Calculated properties

Zr4CN3 (space group Pm-3m) by TPSS -> energy of formation -1.69 eV/atom
L12-ordered CuAu3 by r2SCAN -> lowest optical phonon at the zone centre (negative if imaginary) 80.13 cm⁻¹
rock-salt HfC (space group Fm-3m), +1% uniaxial strain along [001] by SevenNet-l3i5 (machine-learned potential) (remark: without LO-TO splitting) -> top optical phonon 319 cm-1
NbHf4N5 (space group I4/mmm, tetragonal) by PBE (remark: doubtful) -> density of states within about 0.2 eV of the Fermi level 0.340 states/eV per atom
ZrTiS4 (space group P-3m1) by PBE+D3(BJ) -> energy of formation -1.50 eV/atom
AlCoIrTa (space group P4mm, tetragonal) by PET-OMat-S (machine-learned potential) (remark: without LO-TO splitting) -> top optical phonon 344 cm-1
Zn2MgSe3 (space group P3m1, trigonal) by LDA (remark: without LO-TO splitting) -> top optical phonon 318 cm-1
Ga3InSe4 (space group P3m1, trigonal) by PBE+D3(BJ) -> hole mass (harmonic mean over directions) 0.169 m_e, shear modulus (Hill average) 18.04 GPa, Young's modulus (Hill average) 45.13 GPa, elastic constant C11 83.26 GPa, elastic constant C12 23.78 GPa
GaAlP2 (space group P3m1), at 8 GPa by r2SCAN -> volume 18.9 Å³/atom
Ge2SbGaTe5 (space group P3m1, trigonal), (0001)-plane biaxial strain: -1.5% by rev-vdW-DF2 -> strain normal to the (0001) plane 1.831 %
YCaBaPO6 (space group F-43m, cubic) by MACE-MPA-0 (machine-learned potential) -> lowest optical phonon at the zone centre (negative if imaginary) -39.91 cm⁻¹
3C-GeC, ε_[111] = +2.4%, uniaxial by PBE -> lattice constant a 4.638 Å, density 5.639 g/cm³, mean distance to the nearest neighbour 2.000 Å, shortest distance from C to its first shell of neighbours 2.000 Å, longest distance from C to its first shell of neighbours 2.032 Å, mean transverse strain -0.220 %